Calculated properties

free-standing (0001) film of hexagonal La<sub>2</sub>O<sub>3</sub>, space group P-3m1, 4 cation layers thick, Miller indices referred to a 3.9 × 3.9 × 6.1 Å cell, 2×2 surface cell, 1 NH<sub>3</sub> adsorbed per 53 Å² cell on each surface by HSE06 on r²SCAN+rVV10 geometries (remark: not checked against measurements; sensitive to the arrangement of H) → magnitude of the difference between its faces' vacuum levels 0.00 eV, change in ionisation energy from the bare film (from the bulk band edge, mean of both faces) -1.10 eV
a free-standing (101) film of 8 cation layers cut from tetragonal (P42/nmc) HfO2, indexed on a 3.6 × 3.6 × 5.2 Å cell, with 4 H2O taken up on each face per 45 Å² cell by r²SCAN+rVV10 (remark: not checked against measurements; it may have no barrier to the lower form; sensitive to the arrangement of H; only metastable) → magnitude of the difference between its faces' vacuum levels 0.00 eV, change in ionisation energy from the bare film (from the bulk band edge, mean of both faces) -1.95 eV
a free-standing (001) film of 10 cation layers cut from rutile (P42/mnm) GeO2, 2×2 cell, with 4 HF taken up on each face per 78 Å² cell by LDA on r²SCAN+rVV10 geometries (remark: not checked against measurements; sensitive to the arrangement of H) → magnitude of the difference between its faces' vacuum levels 0.00 eV
a free-standing (100) film of 6 cation layers cut from cubic (fluorite, Fm-3m) CeO2, with 3 HF taken up on each face per 29 Å² cell by HSE06 on r²SCAN+rVV10 geometries (remark: not checked against measurements; some molecules are loosely bound and turn easily; sensitive to the arrangement of H) → magnitude of the difference between its faces' vacuum levels 0.00 eV, change in ionisation energy from the bare film (from the bulk band edge, mean of both faces) 0.14 eV
t-Hf<sub>0.5</sub>Zr<sub>0.5</sub>O<sub>2</sub> (101) slab in vacuum (P42/nmc, 5 cation layers), indexed using lattice parameters 3.6, 3.6 and 5.2 Å, alternating planes of hafnium and zirconium, uptake of 3 HCl per 45 Å² cell on each face by LDA on r²SCAN+rVV10 geometries (remark: not checked against measurements; it may have no barrier to the lower form; sensitive to the arrangement of H; only metastable) → magnitude of the difference between its faces' vacuum levels 0.20 eV